Relaxed structures from a DFT study of interstitial La at the perfect screw dislocation in Si (Fd-3m)

They can include metastable forms and reference structures, such as a clean host or a free molecule. Learned potentials proposed many of the starting structures, and made any amorphous part.

The host after the guest has left (Si576), relaxed in r2SCAN:
576
Lattice="20.3435 -18.8596 1.9249 19.8426 18.8596 -1.9245 0 0 15.3992" pbc="T T T"
Si 28.859 9.861 -0.832
Si 13.276 8.958 -0.712
Si 13.274 6.603 -0.634
Si 26.623 6.743 -0.596
Si 26.632 9.092 -0.644
Si 15.501 9.748 -0.579
Si 15.508 12.098 -0.586
Si 19.962 9.032 -0.481
Si 22.181 9.844 -0.493
Si 22.179 12.202 -0.48
Si 17.721 12.917 -0.486
Si 24.4 13.017 -0.545
Si 17.755 5.867 -0.449
Si 24.414 5.927 -0.44
Si 19.971 6.676 -0.412
Si 17.713 15.272 -0.401
Si 28.785 2.822 -0.258
Si 17.783 3.513 -0.291
Si 24.422 3.57 -0.287
Si 19.923 16.09 -0.35
Si 22.218 2.756 -0.237
Si 34.564 3.449 -0.052
Si 19.876 18.442 -0.143
Si 15.734 0.354 -0.02
Si 22.282 0.401 -0.026
Si 13.57 -0.462 0.051
Si 26.68 -0.371 0.065
Si 5.608 0.44 0.051
Si 30.919 3.667 0.203
Si 5.5 2.785 0.308
Si 24.639 -3.513 0.401
Si 13.5 -2.821 0.363
Si 28.803 0.534 0.353
Si 26.861 -2.704 0.54
Si 7.728 3.507 0.577
Si 11.295 -6.023 0.744
Si 11.314 -3.705 0.654
Si 7.71 5.881 0.681
Si 29.135 -6.674 0.818
Si 9.923 6.648 1.035
Si 9.918 9.012 0.952
Si 9.035 -6.651 1.105
Si 31.351 -5.903 1.137
Si 29.949 6.825 1.148
Si 29.973 9.144 1.081
Si 31.341 -3.526 1.204
Si 12.153 9.757 1.166
Si 12.203 2.67 1.345
Si 14.403 5.837 1.342
Si 27.717 6.036 1.339
Si 25.529 9.862 1.32
Si 25.532 12.224 1.338
Si 14.38 12.888 1.304
Si 33.573 -2.787 1.374
Si 6.761 -2.659 1.389
Si 16.625 6.634 1.446
Si 16.619 8.989 1.374
Si 23.306 9.063 1.422
Si 18.837 9.797 1.435
Si 18.834 12.152 1.444
Si 4.541 -3.481 1.491
Si 14.42 3.479 1.497
Si 27.584 3.715 1.523
Si 21.094 5.895 1.527
Si 23.31 6.705 1.49
Si 21.05 12.963 1.459
Si 10.287 -0.554 1.599
Si 33.494 -0.423 1.556
Si 21.031 15.316 1.56
Si 35.729 0.338 1.739
Si 18.915 2.724 1.669
Si 25.454 2.789 1.688
Si 21.127 3.539 1.68
Si 2.217 0.41 1.845
Si 12.405 0.347 1.884
Si 18.987 0.373 1.926
Si 25.495 0.422 1.902
Si 35.645 2.688 1.914
Si 19.212 -16.133 2.04
Si 16.78 -0.442 1.964
Si 23.331 -0.397 1.955
Si 6.683 -0.333 2.007
Si 21.407 -15.31 2.119
Si 21.269 -3.555 2.214
Si 16.828 -2.795 2.189
Si 4.389 3.575 2.233
Si 21.349 -12.958 2.289
Si 16.874 -12.25 2.334
Si 19.076 -6.718 2.332
Si 21.295 -5.909 2.343
Si 14.616 -3.598 2.294
Si 23.479 -2.74 2.265
Si 14.652 -13.075 2.421
Si 23.565 -12.151 2.377
Si 16.861 -9.887 2.409
Si 23.56 -9.795 2.421
Si 19.083 -9.075 2.363
Si 14.625 -5.952 2.424
Si 25.782 -6.634 2.504
Si 10.15 -2.774 2.52
Si 25.779 -8.988 2.561
Si 28.031 -3.499 2.572
Si 8.82 2.868 2.63
Si 12.391 -9.087 2.66
Si 12.409 -6.741 2.654
Si 28.019 -5.868 2.685
Si 30.984 3.672 2.72
Si 8.716 0.565 2.916
Si 28.79 0.592 2.868
Si 11.056 5.845 3.031
Si 31.099 5.982 2.992
Si 32.498 -6.752 3.062
Si 7.924 -5.859 3.1
Si 13.27 8.993 3.143
Si 28.867 9.861 3.069
Si 7.941 -3.49 3.173
Si 30.247 -2.771 3.159
Si 11.064 3.479 3.174
Si 13.279 6.63 3.222
Si 26.634 9.099 3.244
Si 34.725 -3.623 3.28
Si 28.833 2.894 3.311
Si 26.632 6.745 3.308
Si 15.496 9.776 3.272
Si 22.179 9.835 3.35
Si 15.49 12.134 3.266
Si 24.399 13.003 3.291
Si 36.932 -2.803 3.445
Si 17.75 5.855 3.397
Si 24.419 5.932 3.429
Si 19.966 6.668 3.432
Si 19.961 9.024 3.364
Si 22.18 12.192 3.364
Si 17.711 12.93 3.365
Si 3.396 -2.72 3.464
Si 15.56 2.687 3.48
Si 17.773 3.5 3.547
Si 17.696 15.286 3.451
Si 19.908 16.099 3.506
Si 36.911 -0.448 3.624
Si 32.547 0.295 3.619
Si 24.42 3.578 3.618
Si 39.113 0.369 3.721
Si 22.221 2.758 3.651
Si 19.849 18.451 3.736
Si 3.252 -0.379 3.771
Si 26.767 -0.34 3.772
Si 15.604 0.345 3.837
Si 18.03 -15.354 3.948
Si 13.379 -0.469 3.933
Si 20.099 -0.415 3.88
Si 5.414 0.439 3.87
Si 22.29 0.404 3.872
Si 34.663 3.482 3.944
Si 22.535 -16.098 4.015
Si 17.945 -3.583 4.129
Si 20.156 -2.768 4.112
Si 30.412 -0.549 4.068
Si 18.002 -13.007 4.229
Si 20.222 -12.192 4.227
Si 24.63 -3.496 4.247
Si 13.486 -2.813 4.213
Si 32.531 2.584 4.214
Si 5.488 2.796 4.166
Si 24.689 -12.934 4.302
Si 20.21 -9.835 4.287
Si 22.434 -9.027 4.332
Si 15.746 -6.743 4.333
Si 22.429 -6.669 4.291
Si 17.963 -5.939 4.253
Si 13.513 -12.266 4.441
Si 15.745 -9.102 4.357
Si 24.652 -5.859 4.387
Si 26.852 -2.675 4.362
Si 26.909 -12.153 4.483
Si 13.526 -9.908 4.517
Si 26.905 -9.8 4.501
Si 11.253 -3.528 4.469
Si 7.668 3.684 4.468
Si 7.668 6.002 4.548
Si 11.253 -5.901 4.583
Si 29.132 -9.05 4.747
Si 29.136 -6.693 4.672
Si 9.922 9.021 4.804
Si 9.919 6.663 4.881
Si 30.009 9.016 4.937
Si 9.034 -6.64 4.99
Si 31.387 -6.028 4.975
Si 31.401 -3.709 5.024
Si 30.008 6.64 5.024
Si 12.151 9.771 5.044
Si 33.63 -2.917 5.214
Si 6.771 -2.689 5.203
Si 12.218 2.642 5.222
Si 14.404 5.825 5.189
Si 27.773 5.907 5.196
Si 16.621 8.987 5.214
Si 25.505 9.89 5.172
Si 25.515 12.242 5.194
Si 14.38 12.892 5.192
Si 4.55 -3.5 5.327
Si 16.626 6.629 5.292
Si 23.293 6.713 5.34
Si 23.293 9.07 5.274
Si 18.841 9.796 5.281
Si 18.839 12.153 5.287
Si 21.059 12.965 5.303
Si 33.747 -0.597 5.403
Si 8.699 0.53 5.434
Si 14.434 3.462 5.35
Si 27.838 3.543 5.374
Si 21.08 5.899 5.376
Si 21.044 15.321 5.401
Si 18.885 2.723 5.516
Si 25.6 2.784 5.532
Si 21.085 3.544 5.529
Si 35.873 0.329 5.591
Si 6.577 -0.365 5.708
Si 2.21 0.41 5.747
Si 25.692 0.433 5.728
Si 19.202 -16.136 5.837
Si 16.774 -0.448 5.767
Si 23.463 -0.381 5.801
Si 18.963 0.371 5.751
Si 35.843 2.694 5.794
Si 21.405 -15.319 5.938
Si 12.303 0.318 5.878
Si 16.817 -2.799 6.03
Si 21.357 -12.967 6.134
Si 14.608 -3.609 6.138
Si 21.284 -3.541 6.068
Si 23.501 -2.726 6.123
Si 4.367 3.572 6.087
Si 16.868 -12.229 6.192
Si 23.573 -12.16 6.225
Si 19.088 -9.064 6.216
Si 19.084 -6.707 6.186
Si 21.304 -5.898 6.195
Si 14.646 -13.045 6.305
Si 16.866 -9.871 6.265
Si 23.559 -9.805 6.269
Si 25.778 -6.66 6.347
Si 14.621 -5.965 6.265
Si 8.833 2.753 6.336
Si 25.785 -9.022 6.404
Si 27.999 -3.506 6.394
Si 12.387 -9.101 6.476
Si 12.396 -6.742 6.454
Si 28.002 -5.873 6.527
Si 10.16 -2.883 6.514
Si 30.352 -0.561 6.583
Si 32.545 2.518 6.729
Si 10.267 -0.577 6.779
Si 30.249 -2.871 6.867
Si 11.039 5.84 6.873
Si 28.859 9.861 6.867
Si 32.494 -6.734 6.962
Si 7.897 -5.828 6.955
Si 11.034 3.473 6.995
Si 31.1 5.886 6.983
Si 13.276 8.958 6.988
Si 7.907 -3.472 7.052
Si 13.274 6.603 7.066
Si 26.623 6.743 7.104
Si 26.632 9.092 7.056
Si 15.501 9.748 7.12
Si 15.508 12.098 7.114
Si 34.717 -3.617 7.185
Si 32.498 0.221 7.188
Si 19.962 9.033 7.218
Si 22.181 9.844 7.206
Si 22.18 12.202 7.22
Si 17.721 12.918 7.213
Si 24.4 13.017 7.155
Si 36.927 -2.805 7.317
Si 3.417 -2.722 7.302
Si 15.576 2.696 7.344
Si 17.755 5.867 7.251
Si 24.415 5.927 7.26
Si 19.971 6.676 7.288
Si 17.713 15.272 7.298
Si 19.923 16.091 7.35
Si 28.786 2.822 7.442
Si 17.783 3.513 7.409
Si 24.423 3.57 7.412
Si 36.898 -0.454 7.528
Si 22.218 2.756 7.462
Si 3.386 -0.378 7.627
Si 39.085 0.372 7.606
Si 34.564 3.449 7.647
Si 19.876 18.442 7.557
Si 20.076 -0.417 7.706
Si 15.734 0.354 7.68
Si 22.282 0.401 7.674
Si 18.165 -15.344 7.81
Si 13.57 -0.462 7.751
Si 26.68 -0.371 7.764
Si 5.608 0.44 7.751
Si 22.501 -16.095 7.872
Si 30.92 3.667 7.903
Si 17.935 -3.58 7.975
Si 20.146 -2.769 7.956
Si 5.5 2.785 8.008
Si 18.023 -13.001 8.07
Si 20.235 -12.184 8.07
Si 20.219 -9.831 8.135
Si 22.43 -6.671 8.141
Si 17.954 -5.938 8.102
Si 24.639 -3.513 8.101
Si 13.5 -2.821 8.063
Si 28.803 0.534 8.053
Si 24.689 -12.934 8.163
Si 15.732 -9.104 8.211
Si 22.438 -9.026 8.18
Si 15.733 -6.744 8.185
Si 24.653 -5.87 8.234
Si 26.861 -2.704 8.24
Si 13.478 -12.252 8.318
Si 7.728 3.507 8.277
Si 26.902 -12.133 8.383
Si 13.497 -9.882 8.371
Si 26.902 -9.783 8.379
Si 11.295 -6.023 8.443
Si 11.314 -3.705 8.353
Si 7.71 5.881 8.381
Si 29.135 -6.674 8.517
Si 29.137 -9.038 8.599
Si 9.923 6.648 8.735
Si 9.918 9.012 8.651
Si 9.035 -6.651 8.805
Si 31.351 -5.903 8.837
Si 29.949 6.825 8.847
Si 29.973 9.144 8.78
Si 31.341 -3.525 8.903
Si 12.153 9.757 8.865
Si 12.204 2.67 9.044
Si 14.403 5.837 9.042
Si 27.717 6.037 9.039
Si 25.529 9.862 9.02
Si 25.532 12.224 9.038
Si 14.38 12.888 9.003
Si 33.573 -2.786 9.074
Si 6.761 -2.659 9.088
Si 16.625 6.634 9.146
Si 16.619 8.989 9.073
Si 23.306 9.063 9.122
Si 18.837 9.797 9.134
Si 18.834 12.152 9.143
Si 4.541 -3.481 9.19
Si 14.42 3.479 9.197
Si 27.585 3.715 9.223
Si 21.094 5.895 9.227
Si 23.31 6.705 9.19
Si 21.05 12.963 9.158
Si 10.287 -0.554 9.299
Si 33.494 -0.423 9.256
Si 21.031 15.316 9.26
Si 35.729 0.338 9.438
Si 18.915 2.724 9.369
Si 25.455 2.789 9.388
Si 21.127 3.539 9.38
Si 2.217 0.41 9.545
Si 12.405 0.347 9.584
Si 18.987 0.373 9.625
Si 25.495 0.422 9.602
Si 35.644 2.688 9.614
Si 19.212 -16.133 9.74
Si 16.78 -0.442 9.664
Si 23.331 -0.397 9.655
Si 6.683 -0.333 9.707
Si 21.407 -15.31 9.819
Si 21.269 -3.555 9.913
Si 16.828 -2.795 9.889
Si 4.388 3.575 9.933
Si 21.349 -12.958 9.989
Si 16.874 -12.25 10.033
Si 19.076 -6.718 10.031
Si 21.295 -5.909 10.042
Si 14.616 -3.598 9.993
Si 23.479 -2.74 9.964
Si 14.652 -13.075 10.121
Si 23.565 -12.152 10.076
Si 16.861 -9.887 10.108
Si 23.56 -9.795 10.12
Si 19.083 -9.075 10.062
Si 14.624 -5.952 10.124
Si 25.782 -6.634 10.203
Si 10.15 -2.774 10.22
Si 25.779 -8.988 10.261
Si 28.031 -3.499 10.272
Si 8.82 2.868 10.33
Si 12.391 -9.087 10.36
Si 12.409 -6.741 10.354
Si 28.019 -5.868 10.385
Si 30.984 3.672 10.42
Si 8.716 0.565 10.616
Si 28.79 0.592 10.568
Si 11.056 5.845 10.73
Si 31.098 5.982 10.691
Si 32.498 -6.751 10.761
Si 7.924 -5.859 10.799
Si 13.27 8.993 10.843
Si 28.867 9.861 10.769
Si 7.941 -3.49 10.873
Si 30.247 -2.771 10.859
Si 11.064 3.479 10.873
Si 13.279 6.63 10.922
Si 26.634 9.099 10.944
Si 34.724 -3.622 10.98
Si 28.833 2.894 11.011
Si 26.631 6.745 11.008
Si 15.496 9.776 10.972
Si 22.179 9.835 11.049
Si 15.49 12.134 10.966
Si 24.398 13.003 10.991
Si 36.932 -2.803 11.145
Si 17.75 5.855 11.097
Si 24.419 5.932 11.129
Si 19.966 6.668 11.132
Si 19.961 9.024 11.064
Si 22.18 12.192 11.064
Si 17.711 12.93 11.065
Si 3.396 -2.72 11.163
Si 15.56 2.687 11.18
Si 17.773 3.5 11.247
Si 17.695 15.286 11.151
Si 19.908 16.099 11.206
Si 36.911 -0.448 11.324
Si 32.547 0.295 11.319
Si 24.42 3.578 11.317
Si 39.113 0.369 11.421
Si 22.221 2.758 11.351
Si 19.849 18.451 11.436
Si 3.252 -0.379 11.47
Si 26.767 -0.34 11.472
Si 15.603 0.345 11.537
Si 18.03 -15.354 11.647
Si 13.379 -0.469 11.633
Si 20.099 -0.415 11.58
Si 5.414 0.439 11.569
Si 22.29 0.404 11.572
Si 34.662 3.482 11.644
Si 22.535 -16.099 11.715
Si 17.945 -3.583 11.829
Si 20.156 -2.768 11.811
Si 30.411 -0.549 11.767
Si 18.002 -13.007 11.928
Si 20.222 -12.192 11.927
Si 24.63 -3.496 11.947
Si 13.486 -2.813 11.912
Si 32.531 2.584 11.914
Si 5.488 2.796 11.866
Si 24.689 -12.934 12.002
Si 20.21 -9.835 11.987
Si 22.433 -9.027 12.032
Si 15.746 -6.743 12.032
Si 22.429 -6.669 11.99
Si 17.963 -5.939 11.952
Si 13.513 -12.266 12.141
Si 15.745 -9.102 12.056
Si 24.652 -5.859 12.086
Si 26.851 -2.675 12.061
Si 26.909 -12.153 12.183
Si 13.526 -9.909 12.217
Si 26.904 -9.8 12.201
Si 11.253 -3.528 12.168
Si 7.667 3.684 12.168
Si 7.668 6.002 12.247
Si 11.253 -5.901 12.283
Si 29.132 -9.05 12.447
Si 29.136 -6.693 12.371
Si 9.922 9.021 12.504
Si 9.919 6.663 12.581
Si 30.009 9.016 12.636
Si 9.034 -6.64 12.689
Si 31.387 -6.028 12.675
Si 31.401 -3.709 12.724
Si 30.007 6.64 12.724
Si 12.151 9.771 12.743
Si 33.63 -2.917 12.914
Si 6.77 -2.688 12.903
Si 12.217 2.642 12.921
Si 14.404 5.825 12.888
Si 27.772 5.907 12.896
Si 16.621 8.987 12.914
Si 25.505 9.89 12.872
Si 25.515 12.242 12.894
Si 14.38 12.892 12.892
Si 4.55 -3.5 13.026
Si 14.434 3.462 13.05
Si 16.626 6.629 12.991
Si 23.293 6.713 13.04
Si 23.293 9.07 12.974
Si 18.841 9.796 12.98
Si 18.839 12.153 12.986
Si 21.059 12.965 13.003
Si 33.747 -0.597 13.102
Si 8.699 0.53 13.134
Si 27.838 3.543 13.074
Si 21.08 5.899 13.076
Si 21.043 15.321 13.1
Si 18.885 2.723 13.216
Si 25.6 2.784 13.231
Si 21.085 3.544 13.229
Si 35.872 0.329 13.291
Si 6.576 -0.365 13.408
Si 2.21 0.41 13.447
Si 25.692 0.433 13.428
Si 19.202 -16.136 13.537
Si 16.774 -0.448 13.466
Si 23.463 -0.381 13.5
Si 18.963 0.371 13.45
Si 35.842 2.694 13.494
Si 21.404 -15.319 13.637
Si 12.303 0.318 13.578
Si 16.817 -2.799 13.729
Si 21.356 -12.967 13.833
Si 14.608 -3.609 13.838
Si 21.284 -3.541 13.767
Si 23.501 -2.726 13.823
Si 4.367 3.571 13.787
Si 16.868 -12.229 13.892
Si 23.573 -12.16 13.925
Si 19.088 -9.064 13.916
Si 19.084 -6.707 13.885
Si 21.304 -5.898 13.894
Si 14.646 -13.045 14.005
Si 16.866 -9.871 13.964
Si 23.559 -9.805 13.969
Si 25.778 -6.66 14.047
Si 14.621 -5.965 13.964
Si 8.832 2.753 14.035
Si 25.785 -9.022 14.104
Si 27.999 -3.506 14.093
Si 12.387 -9.101 14.175
Si 12.396 -6.742 14.153
Si 28.001 -5.873 14.227
Si 10.16 -2.883 14.214
Si 30.352 -0.561 14.282
Si 32.545 2.518 14.43
Si 10.267 -0.577 14.479
Si 30.249 -2.871 14.567
Si 11.039 5.84 14.573
Si 32.494 -6.734 14.661
Si 7.896 -5.828 14.655
Si 11.034 3.473 14.695
Si 31.1 5.886 14.682
Si 7.907 -3.472 14.752
Si 34.717 -3.618 14.885
Si 32.498 0.221 14.888
Si 36.927 -2.805 15.016
Si 3.417 -2.722 15.002
Si 15.576 2.696 15.043
Si 36.898 -0.454 15.228
Si 3.386 -0.378 15.327
Si 39.085 0.372 15.306
Si 20.076 -0.417 15.405
Si 18.164 -15.344 15.509
Si 22.501 -16.095 15.572
Si 17.935 -3.58 15.675
Si 20.146 -2.769 15.656
Si 18.023 -13.001 15.77
Si 20.235 -12.184 15.77
Si 20.219 -9.831 15.835
Si 22.43 -6.671 15.84
Si 17.954 -5.938 15.802
Si 24.688 -12.934 15.863
Si 15.732 -9.104 15.911
Si 22.438 -9.026 15.88
Si 15.733 -6.744 15.885
Si 24.653 -5.87 15.933
Si 13.478 -12.252 16.018
Si 26.902 -12.133 16.082
Si 13.497 -9.882 16.07
Si 26.902 -9.783 16.078
Si 29.137 -9.038 16.299
